With r²SCAN+rVV10, we obtain for the (211) facet of orthorhombic CsI3 in Pnma a surface energy of 0.23 J/m^2. With r2SCAN meta-GGA, we obtain for the (310) facet of half-Heusler PdSbY a surface energy of 1.24 J/m^2. Calculations on the (211) surface of Ni27GaSi26 in Pm-3m (no spin) with r2SCAN meta-GGA (remark: perhaps lowered by a distortion) yield a surface energy of 0.64 J/m^2. With r²SCAN+rVV10, we obtain for the (100) facet of tetragonal SeTeZn2 in P-4m2 a surface energy of 0.47 J/m^2. Calculations on the (11-26) facet of rhombohedral In4O9Ra3 in R-3m with r2SCAN meta-GGA yield a surface energy of 0.98 J/m^2. With r²SCAN+rVV10, we obtain for the (110) facet of cubic HgS4Zn3 in P-43m a surface energy of 0.58 J/m^2. With r²SCAN+rVV10, we obtain for the (100) surface of Sr3GaAlP4 in C2 a surface energy of 0.80 J/m^2. Calculations on the (0001) facet of rhombohedral GeInSe in R-3m with r²SCAN+rVV10 yield a surface energy of 0.13 J/m^2. Calculations on the (132) facet of orthorhombic AsOZr3 in Cmcm with r2SCAN meta-GGA yield a surface energy of 1.53 J/m^2. Calculations on the (001) facet of tetragonal LaN5Th4 in I4/m with r²SCAN+rVV10 yield a surface energy of 1.25 J/m^2. Calculations on the (01-12) surface of Mg2OsCu3 in R-3m with r2SCAN meta-GGA yield a surface energy of 1.58 J/m^2. Calculations on the (001) facet of triclinic O48Ru15Sr16 in P-1 with r2SCAN meta-GGA yield a surface energy of 1.16 J/m^2.